When Ba2Sr2Ag [P4/mmm, No. 123] (on the lattice of Ba2Sr2Cu) is calculated with PBEsol, the product of resistivity and electron mean free path along the c direction is 27.69 10⁻¹⁶ Ω m².
When Cs2AgAuTe2 [P-6m2, No. 187] (-1% uniaxial strain along [0001]) is calculated with HSE06, the calculated Eg is 0.3 eV.
We ran PBEsol on ordered Sc0.25In0.25Al0.5N [P2/m, No. 10] and found that its Debye temperature from elastic constants is 784.2 K.
When ordered NbOI0.5Br1.5 [P1, No. 1] (+3% uniaxial strain along [010], other dimensions held) is calculated with HSE06+D3(BJ) (remark: without LO-TO splitting), the maximum zone-center phonon frequency (no LO-TO splitting) is 527 1/cm.
When Rh5Al [P4/mmm, No. 123] is calculated with PET-OMAD-S (machine-learned potential), the V/N is 13 Å3/atom.
We ran LDA on InAl3P2Sb2 [Cm] (remark: without LO-TO splitting) and found that its maximum zone-center phonon frequency (no LO-TO splitting) is 394 1/cm.
We ran LDA on NiAs-type PtSn (-0.75% biaxial strain in the (0001) plane) and found that its mean density of states in a window of roughly ±0.2 eV centred on EF is 0.378 states/eV per atom and its ⟨vF⟩ is 9.424 10⁵ m/s.
When LiAlSe2O8 [C2/m, No. 12] is calculated with r²SCAN+D3(BJ), the calculated smallest valence-to-conduction band gap at the same k-point is 3.957 eV.
When CrAg3Se4 [P-43m] is calculated with PBEsol, the net spin moment is 0.1 μ_B/atom.
When LaZrCo2Si2 [P-3m1, No. 164] is calculated with MACE-MPA-0 (machine-learned potential), the lowest zone-center optical phonon frequency (negative if imaginary) is 91.36 1/cm.
When KSnSeS2 [P1, No. 1] is calculated with r²SCAN+D3(BJ), the mh* (harmonic average over directions) is 1.572 mₑ and the mixing energy relative to KSnS3 and KSnSe3 in the P-1 structure is 11.39 meV/atom.
When AgF2H [P63/mmc] is calculated with rSCAN, the me* is 0.56 mₑ.
When NbZn2Al [P4/mmm, No. 123] is calculated with HSE06 (remark: without LO-TO splitting), the maximum zone-center phonon frequency (no LO-TO splitting) is 326 1/cm.
When ordered In0.8Ga0.2P0.2As0.8 [Imm2, No. 44] (-2.4% uniaxial strain along [010], other dimensions held) is calculated with r2SCAN (remark: without LO-TO splitting), the maximum zone-center phonon frequency (no LO-TO splitting) is 328 1/cm.
When GaO [Imm2, No. 44] is calculated with PET-OMAD-S (machine-learned potential) (remark: without LO-TO splitting), the maximum zone-center phonon frequency (no LO-TO splitting) is 606 1/cm.
When MgYPd2 [P4/mmm, No. 123] is calculated with HSEsol, the lowest zone-center optical phonon frequency (negative if imaginary) is 99.82 1/cm.